[HSE06] GaRu3Ti2 (No. 164), neutral Ti on the Ga site (TiGa), supercell size: 36 atoms, reference: pure elements (remark: doubtful: it includes the strain energy of another functional's geometry): formation enthalpy = -0.78 eV
[HSE06] CrTlC2O6 (No. 148), neutral O vacancy (VO), supercell size: 30 atoms, reference: pure elements: formation enthalpy = 4.50 eV
[HSE06] Sn3IrCa3 (No. 2), neutral Ca interstitial (Ca_{i}), supercell size: 28 atoms, reference: pure elements (remark: doubtful: it includes the strain energy of another functional's geometry): formation enthalpy = 1.32 eV
[r²SCAN] Ag2Cr3TaS8 (R-3m), neutral S vacancy (next to 1 Ag and 3 Cr), 28-atom cell, from the pure elements: formation enthalpy = 2.63 eV
[GAM] Ge13Si (No. 146), neutral Ge vacancy (VGe) (site 5 of 5), supercell size: 42 atoms, chemical potential limit: Si-rich (remark: doubtful: it includes the strain energy of another functional's geometry): formation enthalpy = 2.31 eV
[HSE06] Ti3AlC (Cmcm), neutral Al vacancy, 30-atom cell, from the pure elements (remark: doubtful: it includes the strain energy of another functional's geometry): formation enthalpy = 3.14 eV
[AM05] InSc4S2 (No. 63), neutral In vacancy (VIn), supercell size: 28 atoms, reference: pure elements (remark: doubtful: it includes the strain energy of another functional's geometry): formation enthalpy = 2.41 eV
[MS-B86bl] Mg5Rh2Pt (Pbam), neutral Mg vacancy (13-fold site), 32-atom cell, from the pure elements (remark: doubtful: it includes the strain energy of another functional's geometry): formation enthalpy = 2.38 eV
[HSE06] ZnRuSr2O6 (No. 87), neutral Zn vacancy (VZn), supercell size: 40 atoms, reference: pure elements (remark: doubtful: it includes the strain energy of another functional's geometry): formation enthalpy = 5.57 eV
[r²SCAN] MgScNi4 (F-43m), neutral Mg-on-Ni antisite, 24-atom cell, from the pure elements: formation enthalpy = 1.15 eV
[HSE06] Ga3Al4P7 (R3), neutral Ga vacancy, 28-atom cell, from the pure elements: formation enthalpy = 5.22 eV
[rSCAN] WMoS4, neutral S-on-W antisite in a sheet, 24-atom cell, from the pure elements (remark: doubtful: it includes the strain energy of another functional's geometry): formation enthalpy = 6.58 eV
[LDA] Co4Zr3Ge2Si2 (No. 71), neutral Zr vacancy (VZr) (12-fold site), supercell size: 33 atoms, reference: pure elements (remark: doubtful: it includes the strain energy of another functional's geometry): formation enthalpy = 4.76 eV
[MACE-MPA-0 (machine-learned potential)] In3GaP2Sb2 (R3m), neutral In vacancy (next to 4 P), 32-atom cell, from the pure elements: formation enthalpy = 2.62 eV
[HSE06] InNi2Mg (No. 123), neutral Ni vacancy (VNi), supercell size: 32 atoms, reference: pure elements (remark: doubtful: it includes the strain energy of another functional's geometry): formation enthalpy = 0.28 eV
[r²SCAN] Nb2ScYGe2 (No. 99), neutral Sc on the Y site (ScY), supercell size: 24 atoms, reference: pure elements: formation enthalpy = 0.09 eV